Calculated properties

Crystal & Case & Functional & Remark & E$_v$ of the slab's upper half relative to E$_{vac}$ [eV] & Lowest unoccupied state in the upper half of the slab, referenced to the vacuum level [eV] \\
\hline
GaN(10$\bar{1}$0) with F singly capping each top Ga and H singly capping each top N, after replacing 4.1 N per nm² with 3 F each & 0.99 nm² cell & r2SCAN+rVV10 & - & -9.34 & -6.36 \\
Si(100)(2×1)-Br (one Br atop each dimer atom) with 0.8 F per nm² substituted for Br & 1.18 nm² cell & r2SCAN+rVV10 & this method missed its lab check on level shifts & -6.00 & -4.74 \\